{"formula": "α-Al2O3", "sg": "R-3c", "case": "Cl on O's site next to Y on Al's site, charge 0, spin 1/2, about C1 symmetry", "xc": "r2SCAN on HSE06 geometries", "remark": "this charge is never the stable one", "combined contribution of all aluminum atoms to the net spin magnetisation [electrons]": 0.14, "combined contribution of all chlorine atoms to the net spin magnetisation [electrons]": 0.08, "combined contribution of all oxygen atoms to the net spin magnetisation [electrons]": 0.34, "combined contribution of all yttrium atoms to the net spin magnetisation [electrons]": 0.43}
{"formula": "wurtzite AlN", "sg": "P63mc", "case": "Y on Al's site next to a vacancy of Al, charge -2, spin 1/2, about Cs symmetry", "xc": "DD-PBE0 on HSE06 geometries", "combined contribution of all aluminum atoms to the net spin magnetisation [electrons]": 0.00, "combined contribution of all nitrogen atoms to the net spin magnetisation [electrons]": 1.00, "combined contribution of all yttrium atoms to the net spin magnetisation [electrons]": 0.00}